| Crystal | System | Functional | Remark | Energy as two hydroxyls less that as the whole molecule [eV] |
|---|---|---|---|---|
| one added water molecule (whole or as two hydroxyls) in amorphous InGaZnO4 of low density (5.53 g/cm³) | at a site beside a void where it rests at charge 0 as two hydroxyls, with O bonded to Ga at 1.97 Å, Zn at 2.01 Å, and O bonded to Ga at 1.90 Å, Ga at 1.91 Å | HISS | a learned potential made the glass; not checked against measurements, and a related check on crystals missed; one site in one model; includes a lasting rearrangement of the glass | -0.22 |